crystal & method & remark & result \\
\hline
elementary step C₂H₂* + O* → CHC* + OH* on Ru(101̄5) & harmonic transition-state theory on rev-vdW-DF2 & this method missed its lab check on barriers & log10 of the forward rate constant in s⁻¹ (200 °C, per site at unit coverages) -2.8; log10 of the forward rate constant in s⁻¹ (300 °C, per site at unit coverages) -0.1; log10 of the forward rate constant in s⁻¹ (400 °C, per site at unit coverages) 1.9; log10 of the backward rate constant in s⁻¹ (300 °C, per site at unit coverages) -1.4 \\
reaction Pt(CH3)3(Cp)* → Pt(CH3)3* + (Cp)* on Si-terminated PtSi(011) (axes b < a < c) & harmonic transition-state theory on RPBE//rev-vdW-DF2 & the path may rise further; only an estimate, as no saddle converged; the reactant is unbound in this method, so this means little & log10 of the forward rate constant in s⁻¹ (200 °C) 6.2; log10 of the forward rate constant in s⁻¹ (300 °C) 7.4; log10 of the forward rate constant in s⁻¹ (400 °C) 8.3 \\